formula & symmetry & system & theory & remark & result \\
\hline
pyrochlore Bi2Sn2O7 & Fd-3m & -1% biaxial strain in the (110) plane & HSE06 & - & volume 13.4 Å³ per atom \\
SnB2O3F2 & P31m & - & LDA & - & volume 9.7 Å³ per atom \\
Y3Sc3RhPbSi & P-6 & -1.2% biaxial strain in the (0001) plane & r2SCAN & - & strain energy 2.491 meV/atom; average in-plane stress (tensile positive) -1.253 GPa \\
BiAu$_{2}$Pt$_{2}$Ba$_{2}$AsSb$_{2}$ & No. 6 & - & TPSS & - & DOS near E$_{F}$ (about ±0.2 eV) 0.342 states/eV per atom \\
MoVPt2Te8 & P2 & - & HSE06 & doubtful & calculated band-gap energy 0.00 eV \\
VPt2SSe5 & P3m1 & spins ferromagnetic & LDA & - & DOS near E$_{F}$ (about ±0.4 eV) 0.447 states/eV per atom; spin polarization around the Fermi energy 59.07 %; largest atomic spin magnetic moment 1.344 Bohr magnetons \\
MnFe3Ni8 & Fmmm & - & PBEsol & - & cell parameter a 4.943 Å; cell length b 6.986 Å; lattice parameter c 14.94 Å; mass density 8.908 g/cc; average distance from each atom to its closest neighbor 2.450 Å; shortest center-to-vertex distance in the Mn coordination polyhedron 2.472 Å \\
InPd$_{5}$Zr & No. 123 & - & SG4 & - & incompressibility 152 GPa \\